Calculated properties

Q: What does r2SCAN+U+rVV10 shifted to the HSE06 gap give for Ni3O5H4 [P-3m1, trigonal]?
A: The refractive index at long wavelengths is 1.84, the electronic permittivity is 3.40, the refractive index at 589 nm is 1.87, the birefringence at long wavelengths is 0.003, the birefringence at 589 nm is 0.010 and the Abbe number is 38.

Q: What does r2SCAN+U+rVV10 shifted to the HSE06 gap give for Rb3TiCl6 [C2/c]?
A: The refractive index at long wavelengths is 1.69, the electronic permittivity is 2.87, the refractive index at 589 nm is 1.72, the birefringence at long wavelengths is 0.014, the birefringence at 589 nm is 0.016 and the Abbe number is 32.

Task: estimate the r2SCAN+rVV10 shifted to the HSE06 gap result for Pm2NdCs3S6 [C2/m, monoclinic].
Answer: refractive index at long wavelengths 2.18, electronic permittivity 4.75, refractive index at 589 nm 2.29, birefringence at long wavelengths 0.075, birefringence at 589 nm 0.096 and Abbe number 14

Task: estimate the r2SCAN+U shifted to the HSE06 gap result for GeWF6 [R-3, rhombohedral].
Answer: refractive index at long wavelengths 1.73, electronic permittivity 3.00, refractive index at 589 nm 1.78, birefringence at long wavelengths 0.029, birefringence at 589 nm 0.031 and onset of direct absorption at 1 per μm 3.05 eV

Task: estimate the r2SCAN shifted to the HSE06 gap result for KAcC2N4 [I422, tetragonal].
Answer: refractive index at long wavelengths 1.97, electronic permittivity 3.88, refractive index at 589 nm 2.01, birefringence at long wavelengths 0.270, birefringence at 589 nm 0.297 and Abbe number 31

Q: What does r2SCAN+rVV10 shifted to the HSE06 gap give for Y2ErK3Se6 [C2/m, monoclinic]?
A: The refractive index at long wavelengths is 2.26, the electronic permittivity is 5.12, the refractive index at 589 nm is 2.40, the birefringence at long wavelengths is 0.115, the birefringence at 589 nm is 0.157 and the Abbe number is 12.

Task: estimate the r2SCAN shifted to the HSE06 gap result for K2CaSi4O10 [P-1].
Answer: refractive index at long wavelengths 1.52, electronic permittivity 2.32, refractive index at 589 nm 1.53, birefringence at long wavelengths 0.009, birefringence at 589 nm 0.009 and Abbe number 73

Task: estimate the r2SCAN shifted to the HSE06 gap result for NaLiNpF6 [P-31c].
Answer: refractive index at long wavelengths 1.48, electronic permittivity 2.19, refractive index at 589 nm 1.49, birefringence at long wavelengths 0.042, birefringence at 589 nm 0.044 and Abbe number 75